Compound & Space group & Case & Theory & Remark & Result \\
\hline
tetragonal CdSn$_{3}$Te$_{4}$(110) & P4/mmm & t$_{film}$ = 12.4 Å & HISS & - & ionisation energy 4.50 eV \\
monoclinic As$_{2}$O$_{3}$ & C2 & ultrathin sheet, 3-layer slab & LDA & - & conduction-band effective mass 1.62 mₑ \\
monoclinic Ca$_{2}$FeIrO$_{6}$ & C2/m & - & LDA & not the ground state & mean density of states in a window of roughly ±0.4 eV centred on E$_{F}$ 0.644 states/eV per atom; spin polarization near the Fermi level 18.14 %; largest atomic spin magnetic moment 3.390 μ_B \\
TiNiAl2 & P3m1 & (11-20) surface, 7.0 Å film & HISS & - & calculated band gap 0.00 eV \\